## AlIrF$_{6}$ (space group R$\bar{3}$, no. 148)
PBEsol results
remark: doubtful: two programs disagree under PBEsol
VRH Poisson's ratio: 0.175

## WTiN (space group C2/m, no. 12)
r2SCAN results
ρ$_{calc}$: 11.27 g/cm3
mean nearest-neighbor separation: 2.089 Å
lattice parameter along the a axis: 9.976 Å
lattice parameter b: 2.868 Å
cell length c: 5.125 Å
lattice angle β of the conventional cell: 98.85 degrees

## SrHfO3 (space group R-3c)
HSE06 results
calculated band gap: 5.8 eV
experimental value: SrHfO3 (cubic perovskite, Pm-3m): band gap 6.1 eV

## Ti6C3N2 (space group C2/m)
r2SCAN results
density of states within about 0.4 eV of the Fermi energy: 0.343 states/eV per atom

## HfNb$_{2}$TaC$_{4}$ (space group Pmmm, no. 47), lattice parameters set to TiNb$_{2}$TaC$_{4}$ values
LDA results
density of states within about 0.2 eV of the Fermi energy: 0.342 states/eV per atom

## SbB$_{3}$P$_{2}$As$_{2}$ (space group P3m1, no. 156), lattice parameters set to AlB$_{3}$P$_{2}$As$_{2}$ values
LDA results
density of states within about 0.2 eV of the Fermi energy: 0.333 states/eV per atom

## Cd$_{3}$Mg$_{2}$SeTe$_{4}$ (space group I$\bar{4}$m2, no. 119)
r2SCAN results
ρ$_{calc}$: 4.906 g/cm3
mean nearest-neighbor separation: 2.761 Å
lattice parameter along the a axis: 4.562 Å
cell length c: 31.72 Å
⟨d$_{NN}$⟩ (Mg site, 4-fold coordination): 2.708 Å

## HfNi$_{6}$Al (space group P$\bar{6}$m2, no. 187)
r2SCAN+rVV10 results
density of states within about 0.2 eV of the Fermi energy: 0.931 states/eV per atom

## Zr$_{3}$NbZn$_{2}$ (space group P4/mmm, no. 123)
PBEsol results
density of states within about 0.2 eV of the Fermi energy: 0.882 states/eV per atom
G$_{VRH}$: 41.65 GPa
Young's modulus (Voigt–Reuss–Hill average): 111.7 GPa
single-crystal elastic constant C11: 152.7 GPa
single-crystal elastic constant C12: 116.3 GPa
single-crystal elastic constant C13: 96.76 GPa

## Pd$_{3}$Se$_{2}$ (space group R32, no. 155)
HSE06 results
density of states within about 0.2 eV of the Fermi energy: 0.305 states/eV per atom

## Ag2AlGaO4 (space group P-6m2), 2 + 2 superlattice
PET-OMAD-S+D3(BJ) (machine-learned potential) results
G$_{VRH}$: 52.87 GPa
Young's modulus (Voigt–Reuss–Hill average): 143.4 GPa
VRH Poisson's ratio: 0.356

## TiTaC (space group R3m)
mBEEF results
density of states within about 0.2 eV of the Fermi energy: 0.658 states/eV per atom
average electron speed at the Fermi level: 3.702 10⁵ m/s
orientationally averaged unscreened plasma frequency: 4.583 eV
intraband plasma frequency ω$_{p}$ (E ∥ ab): 4.282 eV
Drude ħω_p (c-axis component): 5.133 eV
bulk resistivity × MFP, directional mean: 10.12 10⁻¹⁶ Ω m²

## Ca2PdAgP2 (space group P-6m2)
MACE-MPA-0 (machine-learned potential) results
remark: without LO-TO splitting
highest optical phonon frequency at Γ: 258 cm^-1

## MgY$_{2}$Rh$_{2}$ (space group Immm, no. 71), external pressure of 1.5 GPa
HSE06 results
density of states within about 0.2 eV of the Fermi energy: 0.410 states/eV per atom

## NaYIn$_{2}$I$_{6}$ (space group R3, no. 146)
HSEsol results
calculated band gap: 3.4 eV

## Ru$_{2}$GaAl (space group P4/mmm, no. 123)
SG4 results
atomic volume: 13 Å^3/atom

## RhCuAl$_{4}$ (space group R$\bar{3}$m, no. 166)
PET-MAD-S 1.6 (machine-learned potential) results
min. optical phonon freq. at Γ (imag. as negative): 111.5 cm^-1

## CoSi2 (space group P4/mmm)
PET-OMat-S (machine-learned potential) results
remark: without LO-TO splitting
highest optical phonon frequency at Γ: 503 cm^-1

## InB$_{4}$NAs$_{4}$ (space group R3m, no. 160), ε$_{biax}$ = +2.4% in the (10$\bar{1}$0) plane
MACE-MPA-0 (machine-learned potential) results
remark: without LO-TO splitting
highest optical phonon frequency at Γ: 617 cm^-1

## InGa$_{3}$P$_{4}$ (space group P3m1, no. 156), lattice parameters set to InGa$_{3}$As$_{4}$ values
r2SCAN results
calculated band gap: 0.8 eV

## Ga$_{3}$NP$_{2}$ (space group C222, no. 21)
B3PW91 results
calculated min. direct gap: 1.329 eV

## chalcopyrite silver thiogallate (space group I$\bar{4}$2d, no. 122)
DD-r2SCANH results
calculated band gap: 2.6 eV
experimental value: band gap 2.56 eV

## CoNi$_{2}$Ga (space group P4/mmm, no. 123)
LDA results
density of states within about 0.2 eV of the Fermi energy: 1.188 states/eV per atom
average electron speed at the Fermi level: 2.132 10⁵ m/s
spin polarisation near the Fermi level: -43.88 %
maximum spin magnetic moment on a single atom: 0.995 μ_B

## Mn$_{3}$Pd$_{2}$ (space group P4/mmm, no. 123)
PBEsol results
remark: not the ground state; doubtful
min. optical phonon freq. at Γ (imag. as negative): 62.19 cm^-1